Formula  Symmetry  Case  Theory  Remark  Substitution energy [eV]
Y₂C₃N₆  C2/m  substitutional tin impurity at the yttrium site, site fraction 1/6  DFT (r2SCAN)  -  7.14
ordered Cd₀.₇₅Zn₀.₂₅Se₀.₂₅Te₀.₇₅  Pmm2  substitutional aluminum impurity at the cadmium site (next to 1 Se and 3 Te), site fraction 1/12  PET-OMat-S (machine-learned potential)  -  0.23
Co3PtAl4  P4/mmm  Zn substituting for Al, 1 in 16  DFT (PBEsol)  -  0.96
CaNb₂Ru₃  P4/mmm  substitutional molybdenum impurity at the niobium site, site fraction 1/8  DFT (PBEsol)  -  1.27
MgSc2SnO6  R3  Ag substituting for Mg, 1 in 4  DFT (r2SCAN)  -  6.82
Ra₂CdBi₂  C2/c  substitutional lithium impurity at the cadmium site, site fraction 1/6  DFT (PBEsol)  -  -0.29
MgSc₂Zr  P4/mmm  substitutional tungsten impurity at the zirconium site, site fraction 1/8  DFT (PBEsol)  -  1.03
Sn4GeSi3  Amm2  P substituting for Ge, 1 in 4  DFT (r2SCAN)  -  0.28
HfV₃Al₂C₂  P3m1  substitutional molybdenum impurity at the vanadium site (site 3 of 3), site fraction 1/12  DFT (r2SCAN)  -  0.53
BaCaMg  I4mm  substitutional copper impurity at the magnesium site, site fraction 1/9  DFT (r2SCAN)  -  0.44
V2MoB4  Immm  Ga substituting for B (9-fold site), 1 in 20  SG4  doubtful: it includes the strain energy of another functional's geometry  3.27
Ba₃MgAg₂  P4/mmm  substitutional platinum impurity at the silver site, site fraction 1/8  hybrid DFT (HSE06)  -  -1.03
hexagonal delafossite ScCuO₂  -  substitutional germanium impurity at the oxygen site, site fraction 1/16  vdW-DF2  doubtful: it includes the strain energy of another functional's geometry  7.89
nickel germanate  Fd3̄m  substitutional phosphorus impurity at the oxygen site, site fraction 1/32  DFT (r2SCAN)  -  5.36
Hf2ZrS4Se2  -  Nb substituting for Zr in a sheet, 1 in 4  r²SCAN+rVV10  doubtful: it includes the strain energy of another functional's geometry  2.40
AgCu₃Al₆  P3m1  substitutional silicon impurity at the aluminum site (site 2 of 6), site fraction 1/18  PET-OMat-S (machine-learned potential)  -  0.84
MAX-phase Ta₂GaC  -  substitutional chlorine impurity at the carbon site, site fraction 1/8  DFT (PBEsol)  -  4.82
4H-zinc sulfide  -  substitutional germanium impurity at the sulfur site (site 1 of 2), site fraction 1/16  DFT (r2SCAN)  -  4.49
A15 Nb3Al  Pm-3n  Pb substituting for Nb, 1 in 24  hybrid DFT (HSE06)  -  0.06
TaIr₃Al₂  P4/mmm  substitutional gallium impurity at the aluminum site, site fraction 1/8  DFT (PBEsol)  -  1.00
RuCuO₄  Pnc2  substitutional tin impurity at the ruthenium site, site fraction 1/4  DFT (r2SCAN)  doubtful: a missing or small moment may come from starting with too little spin, or none  -0.51
L12 Pt3In  Pm-3m  Au substituting for In, 1 in 8  DFT (LDA)  doubtful: it includes the strain energy of another functional's geometry  2.08
rock-salt CaO  Fm-3m  In substituting for Ca, 1 in 27  BLYP  doubtful: it includes the strain energy of another functional's geometry  5.04
CsCl-type RuSi  Pm-3m  Sb substituting for Ru, 1 in 16  hybrid DFT (HSE06)  doubtful: it includes the strain energy of another functional's geometry  7.76